{"compound": "Ce₂PO₂", "space_group": "#164", "method": "r2SCAN meta-GGA", "Ce 5d orbital occupancy per atom": 1.6, "barycentre of the filled part of the Ce 5d band referenced to the Fermi energy [eV]": -3.95, "Ce 4f orbital occupancy per atom": 1.1, "barycentre of the filled part of the Ce 4f band referenced to the Fermi energy [eV]": -1.14, "P 3p orbital occupancy per atom": 3.8, "barycentre of the filled part of the P 3p band referenced to the Fermi energy [eV]": -1.75}
{"compound": "TlHgCl₃", "space_group": "#62", "method": "r2SCAN+rVV10", "Tl 6s orbital occupancy per atom": 2.0, "VBM-referenced center of mass of the occupied Tl 6s partial DOS [eV]": -2.93, "Tl 6p orbital occupancy per atom": 0.8, "Hg 5d orbital occupancy per atom": 10, "VBM-referenced center of mass of the occupied Hg 5d partial DOS [eV]": -5.60, "Cl 3p orbital occupancy per atom": 5.5}
{"compound": "ScZr2As3", "space_group": "C2/m", "method": "r2SCAN meta-GGA", "As 4p orbital occupancy per atom": 3.9, "barycentre of the filled part of the As 4p band referenced to the Fermi energy [eV]": -3.33}
{"compound": "InTi₄N₂S", "space_group": "#187", "method": "r2SCAN meta-GGA", "N 2p orbital occupancy per atom": 4.1, "barycentre of the filled part of the N 2p band referenced to the Fermi energy [eV]": -5.65, "S 3p orbital occupancy per atom": 4.6, "barycentre of the filled part of the S 3p band referenced to the Fermi energy [eV]": -5.60}
{"compound": "BaAu₂Zn₄", "space_group": "#62", "method": "r2SCAN meta-GGA", "Ba 5p orbital occupancy per atom": 6.0, "barycentre of the filled part of the Ba 5p band referenced to the Fermi energy [eV]": -13.63, "Au 5d orbital occupancy per atom": 9.8, "barycentre of the filled part of the Au 5d band referenced to the Fermi energy [eV]": -4.94, "Zn 3d orbital occupancy per atom": 10, "barycentre of the filled part of the Zn 3d band referenced to the Fermi energy [eV]": -7.48}
{"compound": "AgMnCrCl₆", "space_group": "#163", "method": "r2SCAN+U", "Cl 3p orbital occupancy per atom": 5.5, "VBM-referenced center of mass of the occupied Cl 3p partial DOS [eV]": -2.91}
{"compound": "Gd₄Ni₆Al₂₃", "space_group": "#12", "method": "r2SCAN meta-GGA", "Gd 5d orbital occupancy per atom": 2.6, "barycentre of the filled part of the Gd 5d band referenced to the Fermi energy [eV]": -2.53, "Gd 4f orbital occupancy per atom": 7.0, "barycentre of the filled part of the Gd 4f band referenced to the Fermi energy [eV]": -5.10, "Ni 3d orbital occupancy per atom": 8.9, "barycentre of the filled part of the Ni 3d band referenced to the Fermi energy [eV]": -2.76}
{"compound": "CsRbPb2Sb2", "space_group": "P3m1", "method": "r2SCAN+rVV10", "Cs 5p orbital occupancy per atom": 5.9, "VBM-referenced center of mass of the occupied Cs 5p partial DOS [eV]": -9.87, "Rb 4p orbital occupancy per atom": 6.0, "VBM-referenced center of mass of the occupied Rb 4p partial DOS [eV]": -12.30, "Pb 6s orbital occupancy per atom": 1.8, "VBM-referenced center of mass of the occupied Pb 6s partial DOS [eV]": -8.35}